DFT results

When Hg₃Mg₃Se₅Te [P3m1] is calculated with DFT-r2SCAN, the energy of formation is -0.8 eV/atom. We ran RPA@r2SCAN on MgTiF6 [Fm-3m] and found that its energy of formation is -3.6 eV/atom. We ran DFT-r2SCAN on Pd₃Co₂CuIn₆ [R3̄] and found that its energy of formation is -0.1 eV/atom. When W₃Al [Pm3̄n] is calculated with DFT-HSE06 (remark: doubtful: it includes the strain energy of another functional's geometry), the energy of formation is -0.1 eV/atom. When BaPtZn [P6̄m2] is calculated with DFT (LDA), the energy of formation is -0.6 eV/atom. When LaRuIrP2 [I-4m2] is calculated with vdW-DF2, the energy of formation is -0.9 eV/atom. When Rh₃IrAl₄ [P4/mmm] is calculated with DFT-PBEsol, the energy of formation is -1.1 eV/atom. When Ta₃TiW₂C₃ [P3m1] is calculated with PET-OMat-S (machine-learned potential), the energy of formation is -0.4 eV/atom.